Relaxed structures from a DFT study of interstitial Li at the C core of the Frank partial of vacancy type in SiC (P63mc)

They can include metastable forms and reference structures, such as a clean host or a free molecule. Learned potentials proposed many of the starting structures, and made any amorphous part.

The defect in the dipole's cell (C360LiSi360, charge -3), relaxed in r2SCAN:
721
Lattice="15.9459 -19.0004 0.0069 16.0182 19.0004 0.1043 0 0 12.3107" pbc="T T T"
C 14.201 -6.492 0.041
C 21.254 -8.986 0.05
Si 24.801 -8.028 0.068
C 19.483 -6.541 0.06
Si 15.985 -5.926 0.055
Si 21.239 -5.855 0.065
C 16.034 -4.058 0.081
C 21.254 -3.995 0.077
Si 17.798 -3.432 0.083
Si 12.571 -3.342 0.067
C 17.873 -1.563 0.105
C 12.767 -1.521 0.104
Si 16.134 -0.935 0.12
Si 21.351 -0.897 0.097
C 16.108 0.93 0.141
C 21.236 0.92 0.131
Si 19.522 1.543 0.124
C 8.983 2.865 0.138
C 14.286 3.41 0.139
C 19.486 3.419 0.11
Si 21.255 3.965 0.101
Si 16.027 4.053 0.122
C 10.687 5.61 0.112
Si 7.116 5.763 0.069
C 21.277 5.838 0.09
C 16.008 5.93 0.104
Si 12.456 6.377 0.109
Si 17.773 6.565 0.096
C 7.128 7.67 0.065
C 12.469 8.258 0.092
C 17.769 8.461 0.083
Si 10.661 8.69 0.086
Si 15.994 9.077 0.085
C 10.666 10.571 0.07
Si 11.056 -0.897 0.2
Si 14.374 1.545 0.172
Si 10.723 3.745 0.15
C 11.039 0.906 0.266
Si 9.209 1.017 0.435
Li 8.481 -1.223 1.256
Si 6.398 0.405 1.306
C 8.046 -3.307 1.404
Si 4.47 -2.275 1.432
C 4.483 -0.326 1.361
C 16.781 -16.75 1.492
C 18.618 -14.191 1.531
C 13.24 -14.037 1.52
Si 15.034 -13.489 1.527
C 15.049 -11.57 1.548
C 9.734 -11.106 1.527
Si 13.291 -10.828 1.543
C 7.948 -8.401 1.507
Si 11.521 -8.164 1.541
C 6.177 -5.673 1.482
Si 7.989 -5.224 1.464
C 2.637 -2.895 1.462
Si 0.786 0.324 1.454
C 6.254 2.411 1.495
Si 2.659 2.883 1.486
Si 20.405 -13.499 1.555
C 20.402 -11.571 1.577
Si 18.609 -10.987 1.565
C 18.6 -9.089 1.578
C 13.274 -8.938 1.555
C 23.927 -8.736 1.605
Si 16.832 -8.452 1.573
Si 22.121 -8.294 1.595
C 16.847 -6.565 1.592
C 22.12 -6.43 1.603
C 11.528 -6.29 1.554
Si 18.613 -5.929 1.6
Si 13.342 -5.834 1.583
Si 23.868 -5.697 1.605
C 18.648 -4.061 1.619
C 13.4 -3.986 1.62
C 23.845 -3.884 1.608
Si 15.183 -3.415 1.626
Si 20.4 -3.395 1.619
Si 9.968 -3.139 1.583
Si 25.489 -2.949 1.607
C 29.114 -2.932 1.599
C 20.487 -1.542 1.635
Si 24.219 -1.065 1.601
Si 18.732 -0.931 1.645
C 30.899 -0.306 1.582
C 25.291 0.467 1.571
Si 27.187 0.526 1.589
C 27.375 2.521 1.606
Si 29.187 3.023 1.607
C 22.096 3.349 1.64
Si 23.883 3.779 1.612
Si 18.642 4.048 1.649
C 8.025 5.246 1.62
C 23.936 5.638 1.616
C 18.64 5.929 1.636
Si 25.756 5.991 1.623
Si 9.775 6.111 1.643
Si 15.125 6.535 1.641
Si 20.421 6.493 1.629
C 9.798 7.995 1.626
Si 7.983 8.388 1.607
C 15.124 8.425 1.627
C 20.419 8.383 1.619
Si 23.996 8.708 1.618
Si 13.332 8.948 1.627
Si 18.659 9.071 1.62
C 13.322 10.847 1.612
C 18.645 10.972 1.609
Si 11.512 11.311 1.608
Si 22.21 11.41 1.606
Si 16.862 11.634 1.609
C 11.498 13.224 1.601
C 16.846 13.557 1.596
Si 13.219 14.096 1.599
Si 18.645 14.179 1.588
Si 14.973 16.758 1.583
C 15.281 -1.553 1.663
C 10.316 -1.442 1.692
Si 13.544 -0.928 1.69
C 13.549 0.922 1.722
C 18.669 0.929 1.663
Si 22.191 1.48 1.678
Si 16.944 1.559 1.675
Si 8.022 3.327 1.655
C 11.671 3.326 1.697
C 16.888 3.439 1.661
Si 13.403 3.989 1.676
C 13.371 5.845 1.65
Si 11.806 1.502 1.777
C 8.242 0.521 2.026
C 7.16 -0.518 2.702
Si 7.194 -2.525 2.94
Si 3.557 0.312 2.932
C 14.046 -16.692 3.038
Si 15.871 -16.099 3.037
Si 8.849 -7.864 3.045
C 8.836 -5.968 3.023
Si 5.319 -4.947 3.015
C 5.352 -3.002 2.979
C 1.712 -0.322 2.982
C 3.568 2.248 3.024
Si 5.37 2.954 3.043
C 15.918 -14.171 3.062
Si 17.714 -13.552 3.074
Si 12.384 -13.302 3.062
C 17.722 -11.631 3.098
C 12.39 -11.387 3.078
Si 15.946 -10.968 3.092
Si 21.265 -10.871 3.126
Si 10.639 -10.581 3.069
C 15.94 -9.073 3.107
C 21.254 -8.985 3.129
C 10.605 -8.69 3.076
Si 14.182 -8.369 3.1
Si 19.475 -8.425 3.123
Si 24.801 -8.028 3.146
C 14.201 -6.492 3.12
C 19.483 -6.541 3.137
C 24.803 -6.161 3.144
Si 15.985 -5.926 3.134
Si 21.239 -5.854 3.143
Si 10.675 -5.618 3.111
Si 26.522 -5.248 3.146
Si 22.993 -3.302 3.147
C 26.493 -3.325 3.145
Si 28.161 -2.321 3.138
C 23.152 -1.417 3.146
C 28.081 -0.271 3.129
Si 29.96 0.352 3.126
Si 24.452 1.26 3.1
C 24.711 3.098 3.145
Si 26.542 3.315 3.149
C 5.373 4.91 3.097
Si 7.114 5.768 3.15
C 7.128 7.674 3.146
C 10.666 10.572 3.149
C 21.308 10.841 3.145
C 15.977 10.982 3.15
Si 14.177 11.558 3.149
Si 19.543 11.583 3.144
C 14.151 13.497 3.139
C 19.533 13.505 3.128
Si 15.931 14.19 3.133
C 15.907 16.117 3.121
Si 17.729 16.754 3.103
C 16.034 -4.059 3.16
C 21.254 -3.995 3.154
C 10.733 -3.789 3.18
Si 17.797 -3.432 3.161
Si 12.553 -3.334 3.171
C 17.872 -1.562 3.184
Si 10.964 -0.892 3.239
Si 16.132 -0.934 3.2
Si 21.351 -0.897 3.174
C 16.106 0.931 3.218
C 21.237 0.92 3.209
Si 14.372 1.545 3.244
Si 19.523 1.543 3.201
C 9.016 2.984 3.234
C 14.287 3.41 3.215
C 19.486 3.419 3.187
Si 10.737 3.785 3.228
Si 21.255 3.965 3.178
Si 16.028 4.053 3.199
C 26.609 5.246 3.16
C 10.698 5.637 3.189
C 21.277 5.839 3.168
C 16.008 5.931 3.182
Si 23.078 6.313 3.157
Si 12.461 6.387 3.186
Si 17.773 6.565 3.174
C 23.078 8.194 3.157
C 12.472 8.265 3.17
C 17.769 8.461 3.161
Si 10.662 8.692 3.164
Si 21.325 8.946 3.155
Si 15.994 9.077 3.163
C 12.708 -1.51 3.261
C 10.967 0.905 3.31
Si 9.143 1.133 3.435
Si 6.299 0.226 4.32
Si 7.977 -5.24 4.546
C 8.003 -3.341 4.499
C 2.628 -2.905 4.539
Si 4.454 -2.305 4.511
C 4.46 -0.36 4.455
Si 0.784 0.324 4.533
C 16.779 -16.751 4.572
C 18.617 -14.192 4.611
C 13.24 -14.038 4.598
Si 15.034 -13.49 4.605
Si 20.403 -13.498 4.639
C 15.048 -11.571 4.626
C 9.734 -11.107 4.606
Si 18.609 -10.987 4.644
Si 13.291 -10.829 4.62
C 13.274 -8.939 4.634
C 7.947 -8.398 4.586
Si 11.522 -8.167 4.625
C 11.534 -6.296 4.645
C 6.167 -5.682 4.561
C 25.292 0.467 4.648
C 6.339 2.306 4.556
Si 2.656 2.881 4.567
C 20.401 -11.571 4.66
C 18.601 -9.089 4.656
C 23.927 -8.736 4.683
Si 16.833 -8.452 4.651
Si 22.121 -8.294 4.672
C 16.848 -6.566 4.669
C 22.121 -6.43 4.68
Si 18.614 -5.929 4.678
Si 13.347 -5.837 4.663
Si 23.869 -5.697 4.683
C 18.649 -4.061 4.696
C 13.408 -3.99 4.702
C 23.845 -3.884 4.685
Si 15.188 -3.416 4.706
Si 20.401 -3.395 4.696
Si 9.824 -3.022 4.672
Si 25.49 -2.949 4.684
C 29.114 -2.932 4.677
C 15.285 -1.553 4.745
C 20.488 -1.542 4.712
Si 24.22 -1.065 4.678
Si 18.732 -0.931 4.722
C 30.899 -0.306 4.661
Si 27.188 0.526 4.667
C 18.669 0.93 4.74
C 27.375 2.521 4.684
Si 29.187 3.022 4.685
Si 8.036 3.35 4.724
C 22.096 3.349 4.717
C 16.889 3.44 4.738
Si 23.883 3.779 4.69
Si 18.642 4.048 4.726
C 8.018 5.256 4.71
C 23.936 5.638 4.694
C 13.37 5.843 4.727
C 18.64 5.929 4.714
Si 25.756 5.991 4.7
Si 9.776 6.113 4.722
Si 15.125 6.535 4.72
Si 20.421 6.494 4.706
C 9.798 7.996 4.707
Si 7.982 8.388 4.688
C 15.124 8.424 4.705
C 20.42 8.384 4.696
Si 23.996 8.709 4.697
Si 13.331 8.948 4.706
Si 18.659 9.071 4.697
C 13.321 10.847 4.691
C 18.645 10.973 4.685
Si 11.512 11.311 4.687
Si 22.205 11.407 4.684
Si 16.861 11.632 4.686
C 11.498 13.224 4.679
C 16.844 13.554 4.674
Si 13.218 14.096 4.677
Si 18.641 14.172 4.664
Si 14.973 16.757 4.661
C 9.938 -1.184 4.842
Si 13.555 -0.918 4.773
C 13.538 0.927 4.789
Si 11.787 1.493 4.829
Si 22.192 1.48 4.755
Si 16.943 1.561 4.751
C 11.674 3.319 4.766
Si 13.405 3.986 4.752
C 8.752 -0.065 5.089
C 7.269 -0.554 5.69
Si 7.185 -2.511 5.983
Si 3.553 0.304 6.019
C 14.045 -16.692 6.116
Si 15.87 -16.099 6.116
C 15.916 -14.171 6.141
Si 12.384 -13.303 6.14
Si 10.638 -10.583 6.148
Si 8.852 -7.862 6.124
C 8.84 -5.963 6.101
Si 5.317 -4.951 6.092
C 5.347 -3.007 6.057
C 1.713 -0.324 6.062
C 3.584 2.24 6.094
Si 5.404 2.915 6.112
Si 17.713 -13.553 6.151
C 17.72 -11.632 6.176
C 12.389 -11.387 6.156
Si 15.946 -10.969 6.169
Si 21.265 -10.871 6.205
C 15.941 -9.074 6.185
C 21.255 -8.985 6.207
C 10.603 -8.692 6.154
Si 14.184 -8.369 6.178
Si 19.476 -8.425 6.2
Si 24.802 -8.028 6.224
C 14.205 -6.493 6.198
C 19.485 -6.541 6.215
C 24.803 -6.161 6.222
Si 15.988 -5.927 6.211
Si 21.24 -5.855 6.22
Si 10.67 -5.58 6.169
Si 26.522 -5.248 6.224
C 16.038 -4.06 6.238
C 21.256 -3.995 6.231
C 10.715 -3.716 6.213
Si 17.801 -3.432 6.239
Si 12.554 -3.338 6.239
Si 22.994 -3.301 6.225
C 26.493 -3.324 6.223
Si 28.16 -2.321 6.215
C 23.153 -1.417 6.223
C 28.08 -0.271 6.207
Si 29.96 0.353 6.204
Si 24.452 1.259 6.177
C 24.71 3.098 6.223
Si 26.542 3.314 6.226
C 5.38 4.883 6.167
C 26.609 5.246 6.238
Si 7.112 5.766 6.234
C 21.277 5.839 6.245
Si 23.078 6.312 6.235
C 7.126 7.672 6.229
C 23.078 8.194 6.234
C 12.469 8.257 6.247
C 17.769 8.462 6.239
Si 10.661 8.691 6.243
Si 21.325 8.945 6.234
Si 15.994 9.077 6.241
C 10.666 10.571 6.227
C 21.307 10.84 6.224
C 15.977 10.981 6.228
Si 14.177 11.557 6.227
Si 19.542 11.582 6.222
C 14.15 13.496 6.217
C 19.532 13.504 6.206
Si 15.931 14.189 6.211
C 15.906 16.116 6.199
Si 17.727 16.751 6.182
C 17.875 -1.562 6.262
C 12.687 -1.512 6.312
Si 10.971 -0.872 6.35
Si 16.137 -0.933 6.277
Si 21.354 -0.897 6.251
C 16.103 0.933 6.292
C 21.237 0.92 6.286
Si 14.367 1.55 6.317
Si 19.524 1.544 6.278
C 8.982 2.872 6.281
C 14.287 3.412 6.294
C 19.486 3.42 6.265
Si 10.73 3.743 6.296
Si 21.255 3.965 6.256
Si 16.028 4.054 6.277
C 10.687 5.607 6.265
C 16.008 5.931 6.26
Si 12.457 6.377 6.263
Si 17.773 6.566 6.251
C 11.03 0.918 6.416
Si 9.211 1.019 6.528
Si 6.356 0.23 7.388
C 4.491 -0.356 7.52
C 16.784 -16.752 7.648
C 6.17 -5.68 7.638
Si 7.978 -5.232 7.62
C 8.004 -3.324 7.562
C 2.63 -2.903 7.617
Si 4.459 -2.305 7.586
Si 0.786 0.323 7.612
C 6.346 2.29 7.646
Si 2.664 2.879 7.641
C 18.618 -14.196 7.687
C 13.239 -14.038 7.675
Si 15.032 -13.489 7.682
Si 20.406 -13.512 7.711
C 15.047 -11.569 7.703
C 20.403 -11.58 7.734
C 9.733 -11.11 7.683
Si 18.61 -10.991 7.72
Si 13.289 -10.827 7.697
C 18.603 -9.092 7.734
C 13.271 -8.935 7.71
Si 16.835 -8.454 7.728
C 7.947 -8.398 7.662
Si 11.518 -8.157 7.695
C 16.852 -6.568 7.746
C 11.528 -6.276 7.706
Si 13.347 -5.836 7.736
C 30.9 -0.306 7.739
C 25.291 0.467 7.726
Si 27.187 0.526 7.744
Si 18.642 14.173 7.742
Si 14.972 16.757 7.739
C 23.929 -8.738 7.761
Si 22.122 -8.294 7.75
C 22.121 -6.43 7.758
Si 18.616 -5.93 7.755
Si 23.869 -5.697 7.761
C 18.653 -4.062 7.772
C 13.406 -3.988 7.771
C 23.845 -3.884 7.763
Si 15.189 -3.417 7.778
Si 20.403 -3.395 7.773
Si 9.827 -3.016 7.753
Si 25.49 -2.949 7.763
C 29.114 -2.932 7.754
C 15.278 -1.553 7.813
C 20.492 -1.542 7.788
Si 24.219 -1.065 7.757
Si 13.549 -0.917 7.842
Si 18.738 -0.93 7.797
C 18.67 0.93 7.815
Si 22.191 1.48 7.833
Si 16.944 1.562 7.826
C 27.375 2.521 7.761
Si 29.185 3.023 7.763
Si 8.036 3.308 7.797
C 11.672 3.32 7.848
C 22.095 3.348 7.795
C 16.889 3.441 7.815
Si 23.883 3.778 7.768
Si 13.404 3.989 7.83
Si 18.642 4.048 7.804
C 8.028 5.224 7.779
C 23.935 5.637 7.771
C 13.369 5.843 7.805
C 18.64 5.929 7.791
Si 25.755 5.989 7.778
Si 9.777 6.1 7.798
Si 15.125 6.535 7.797
Si 20.421 6.493 7.784
C 9.799 7.986 7.783
Si 7.984 8.385 7.766
C 15.123 8.424 7.783
C 20.419 8.383 7.774
Si 23.995 8.709 7.773
Si 13.33 8.944 7.783
Si 18.659 9.071 7.775
C 13.321 10.845 7.769
C 18.645 10.973 7.764
Si 11.512 11.31 7.764
Si 22.207 11.407 7.761
Si 16.862 11.632 7.764
C 11.498 13.223 7.757
C 16.845 13.555 7.752
Si 13.218 14.096 7.755
C 9.953 -1.183 7.933
C 13.556 0.927 7.872
Si 11.817 1.502 7.932
C 8.765 -0.074 8.195
C 7.286 -0.566 8.769
C 5.35 -3.006 9.134
Si 7.188 -2.516 9.054
C 1.722 -0.324 9.137
Si 3.569 0.307 9.095
C 14.045 -16.692 9.192
Si 15.87 -16.099 9.191
C 15.916 -14.171 9.216
Si 17.712 -13.552 9.227
Si 12.384 -13.303 9.217
C 12.39 -11.387 9.233
Si 15.945 -10.969 9.246
Si 10.638 -10.583 9.222
C 10.604 -8.693 9.225
Si 8.853 -7.864 9.199
C 8.842 -5.965 9.173
Si 10.672 -5.584 9.243
Si 5.318 -4.952 9.17
C 3.586 2.24 9.171
Si 5.404 2.91 9.198
C 5.382 4.88 9.242
C 17.72 -11.632 9.252
Si 21.267 -10.874 9.278
C 15.942 -9.074 9.261
C 21.256 -8.988 9.283
Si 14.184 -8.37 9.253
Si 19.477 -8.427 9.278
Si 24.802 -8.028 9.301
C 14.207 -6.495 9.27
C 19.485 -6.542 9.293
C 24.804 -6.161 9.3
Si 15.989 -5.928 9.286
Si 21.24 -5.855 9.298
Si 26.522 -5.248 9.302
C 16.041 -4.061 9.309
C 21.255 -3.996 9.31
C 10.72 -3.72 9.283
Si 17.803 -3.432 9.313
Si 12.56 -3.34 9.313
Si 22.994 -3.301 9.303
C 26.493 -3.324 9.301
Si 28.16 -2.321 9.293
C 17.881 -1.563 9.331
C 23.152 -1.417 9.302
Si 16.146 -0.932 9.344
Si 21.352 -0.897 9.33
C 28.08 -0.271 9.284
Si 29.959 0.353 9.282
Si 24.451 1.259 9.255
C 24.71 3.098 9.301
Si 26.541 3.314 9.304
C 19.486 3.419 9.343
Si 21.255 3.965 9.334
C 26.609 5.246 9.316
C 10.686 5.605 9.344
Si 7.118 5.752 9.306
C 21.277 5.839 9.323
C 16.008 5.931 9.337
Si 23.078 6.312 9.312
Si 12.456 6.375 9.342
Si 17.773 6.566 9.329
C 7.129 7.662 9.302
C 23.078 8.194 9.312
C 12.469 8.256 9.325
C 17.769 8.461 9.316
Si 10.661 8.687 9.32
Si 21.325 8.944 9.311
Si 15.994 9.077 9.318
C 10.666 10.569 9.304
C 21.307 10.839 9.301
C 15.977 10.981 9.306
Si 14.177 11.556 9.305
Si 19.543 11.582 9.3
C 14.151 13.496 9.295
C 19.532 13.504 9.284
Si 15.931 14.19 9.289
C 15.907 16.117 9.277
Si 17.729 16.752 9.26
C 12.699 -1.515 9.382
Si 10.985 -0.876 9.444
C 16.111 0.933 9.369
C 21.236 0.92 9.364
Si 19.522 1.544 9.356
Si 14.38 1.552 9.399
C 8.982 2.861 9.364
C 14.287 3.413 9.37
Si 10.728 3.742 9.38
Si 16.028 4.055 9.354
C 11.041 0.914 9.502
Si 9.224 1.013 9.632
Si 6.357 0.222 10.49
C 8.01 -3.347 10.625
C 4.494 -0.357 10.601
C 16.78 -16.75 10.721
C 7.948 -8.398 10.738
C 6.169 -5.683 10.715
Si 7.981 -5.246 10.694
C 2.629 -2.902 10.694
Si 4.455 -2.305 10.661
Si 0.787 0.325 10.687
C 6.34 2.297 10.738
Si 2.656 2.883 10.715
C 18.617 -14.191 10.76
C 13.239 -14.037 10.753
Si 15.033 -13.49 10.76
Si 20.403 -13.497 10.781
C 15.048 -11.571 10.781
C 20.4 -11.571 10.805
C 9.734 -11.107 10.76
Si 18.608 -10.987 10.796
Si 13.291 -10.829 10.775
C 18.601 -9.089 10.811
C 13.275 -8.94 10.786
C 23.928 -8.739 10.837
Si 16.833 -8.452 10.806
Si 22.122 -8.295 10.827
Si 11.522 -8.169 10.766
C 16.848 -6.565 10.825
C 22.121 -6.431 10.836
C 11.537 -6.3 10.769
Si 18.614 -5.929 10.833
Si 13.35 -5.841 10.808
Si 23.869 -5.697 10.839
C 13.417 -3.995 10.839
C 23.845 -3.884 10.841
Si 9.837 -3.035 10.834
Si 25.489 -2.949 10.84
C 29.114 -2.932 10.832
Si 24.219 -1.065 10.835
C 30.9 -0.305 10.814
C 25.291 0.467 10.804
Si 27.187 0.526 10.822
C 27.375 2.521 10.839
Si 29.186 3.023 10.84
Si 23.883 3.779 10.845
C 23.936 5.638 10.849
Si 7.984 8.384 10.841
C 13.321 10.845 10.846
C 18.645 10.972 10.841
Si 11.512 11.31 10.841
Si 22.206 11.405 10.838
Si 16.862 11.632 10.842
C 11.498 13.223 10.834
C 16.845 13.555 10.829
Si 13.219 14.096 10.832
Si 18.642 14.173 10.82
Si 14.973 16.758 10.817
C 18.649 -4.061 10.851
Si 15.195 -3.417 10.85
Si 20.4 -3.395 10.852
C 15.307 -1.555 10.876
C 20.488 -1.542 10.868
Si 13.586 -0.916 10.901
Si 18.733 -0.931 10.876
C 13.564 0.929 10.947
C 18.669 0.929 10.895
Si 22.19 1.48 10.911
Si 16.944 1.56 10.907
Si 8.036 3.307 10.885
C 11.671 3.321 10.928
C 22.096 3.348 10.873
C 16.888 3.439 10.894
Si 13.403 3.987 10.91
Si 18.641 4.048 10.882
C 8.028 5.224 10.857
C 13.369 5.842 10.883
C 18.64 5.929 10.869
Si 25.756 5.991 10.856
Si 9.776 6.1 10.877
Si 15.125 6.535 10.875
Si 20.421 6.493 10.862
C 9.799 7.987 10.86
C 15.124 8.424 10.86
C 20.42 8.383 10.852
Si 23.996 8.709 10.851
Si 13.33 8.945 10.861
Si 18.659 9.07 10.853
C 9.974 -1.202 11.016
Si 11.82 1.502 11.021
C 8.777 -0.106 11.301
C 7.303 -0.611 11.836
Si 7.154 -2.565 12.091
Si 5.313 -4.958 12.249
C 5.335 -3.016 12.208
C 1.716 -0.32 12.21
Si 3.564 0.315 12.176
C 3.569 2.251 12.241
C 14.046 -16.692 12.27
Si 15.871 -16.099 12.269
C 15.918 -14.171 12.294
Si 17.714 -13.551 12.305
Si 12.384 -13.302 12.295
C 17.721 -11.631 12.33
C 12.39 -11.387 12.311
Si 15.946 -10.968 12.324
Si 10.639 -10.581 12.301
C 15.94 -9.073 12.339
C 10.606 -8.69 12.305
Si 14.182 -8.369 12.332
Si 8.85 -7.865 12.278
C 8.84 -5.969 12.252
Si 10.683 -5.624 12.302
C 10.75 -3.797 12.316
Si 24.452 1.26 12.333
Si 5.367 2.959 12.27
C 5.373 4.912 12.308
Si 17.731 16.757 12.339
Si 21.265 -10.872 12.355
Si 19.476 -8.425 12.355
C 24.803 -6.161 12.377
Si 26.522 -5.248 12.379
Si 22.993 -3.302 12.38
C 26.493 -3.324 12.378
Si 28.161 -2.321 12.371
C 23.151 -1.417 12.38
C 28.08 -0.271 12.361
Si 29.96 0.353 12.359
C 24.711 3.098 12.378
Si 26.542 3.315 12.382
C 26.609 5.246 12.393
Si 23.078 6.312 12.39
C 23.078 8.194 12.389
Si 21.325 8.945 12.39
C 21.308 10.841 12.381
C 15.977 10.982 12.383
Si 14.177 11.558 12.382
Si 19.542 11.581 12.378
C 14.151 13.497 12.372
C 19.53 13.501 12.362
Si 15.932 14.191 12.367
C 15.908 16.118 12.355
